Compound  Symmetry  Case  Method  Remark  Surface energy per unit area [J/m^2]  experiment
Mg$_2$CdZnO$_4$  Cm, #8  (010) face, 6.7 Å thick layer  GGA-PBE  -  1.0  -
LiSc$_2$Ga$_2$  P4/mbm, #127  (100) face, 6.9 Å thick layer  rev-vdW-DF2  doubtful: it includes the strain energy of another functional's geometry  1.5  -
CaMg2Sb2  P-3m1  (0001) surface, 22.4 Å film  GGA-PBEsol  -  0.6  -
GaAl$_4$N$_5$  C2/m, #12  (100) face, 12.6 Å thick layer  GGA-PBE  -  3.8  -
Heusler Ni$_2$MgSn  -  (110) face, 8.6 Å thick layer  SevenNet-0 (machine-learned potential)  -  0.8  -
Zn2SSe  R3m  (11-20) surface, 3.9 Å film  PBE+D3(BJ)  doubtful: it includes the strain energy of another functional's geometry  0.5  -
SrCu2Ga  R-3m  (11-20) surface, 4.2 Å film  revPBE+D3(BJ)  doubtful: it includes the strain energy of another functional's geometry  1.3  -
ThPb  R$\bar{3}$m, #166  (11$\bar{2}$0) face, 7.0 Å thick layer  r2SCAN meta-GGA  -  0.9  -
W$_3$Mo$_2$  C2/m, #12  (100) face, 12.8 Å thick layer  DFT-LDA  -  3.8  -
WRuN  P4/nmm, #129  (100) face, 5.7 Å thick layer  MACE-MPA-0 (machine-learned potential)  doubtful: the cells may differ in a second way, such as a distortion that only some of them made, so their differences needn't come from the stated change  2.3  -
BaAu$_2$  P6/mmm, #191  (11$\bar{2}$0) face, 12.0 Å thick layer  r2SCAN meta-GGA  doubtful: it includes the strain energy of another functional's geometry  0.7  -
Pt$_2$GeSi  Pmn2$_1$, #31  (100) face, 7.3 Å thick layer  GGA-PBE  doubtful: it includes the strain energy of another functional's geometry  1.3  -
hexagonal molybdenum disilicide  -  (0001) face, 8.8 Å thick layer  PET-OMat-S (machine-learned potential)  -  1.7  -
alpha-AgGaO2  R-3m  (11-20) surface, 4.5 Å film  DFT-LDA  doubtful: it includes the strain energy of another functional's geometry  1.3  -
CuO  P42/mmc  (101) surface, 5.0 Å film  GGA-PBE  doubtful: it includes the strain energy of another functional's geometry  0.5  -
ZrVP  Pnma, #62  (001) face, 3.9 Å thick layer  PET-MAD-S 1.6 (machine-learned potential)  -  2.4  -
SrCa  P4/mmm, #123  (110) face, 17.3 Å thick layer  GGA-PBE  -  0.4  -
TiIrSi$_2$  P2$_1$/m, #11  (010) face, 8.0 Å thick layer  r2SCAN meta-GGA  doubtful: it includes the strain energy of another functional's geometry  1.4  -
vanadium dioxide(R)  -  (100) face, 11.3 Å thick layer  r2SCAN meta-GGA  -  0.7  -
TiNbB$_2$  Amm2, #38  (010) face, 9.8 Å thick layer  MACE-MPA-0 (machine-learned potential)  -  3.1  -
α-tungsten diphosphide  -  (100) face, 3.7 Å thick layer  r2SCAN meta-GGA  doubtful: it includes the strain energy of another functional's geometry  1.6  -
cadmium oxide  F$\bar{4}$3m, #216  (110) face, 7.2 Å thick layer  PBE+SOC  doubtful: it includes the strain energy of another functional's geometry  0.9  CdO (Fm-3m): mean surface energy = 0.5 J/m² (rough surface enthalpy from heat of dissolution of powder, heat of solution calorimetry)
CaPd2P2  I4/mmm  (100) surface, 8.2 Å film  PET-OMat-S (machine-learned potential)  -  0.8  -
LaSO  Cmce, #64  (110) face, 5.4 Å thick layer  revPBE  doubtful: it includes the strain energy of another functional's geometry  0.8  -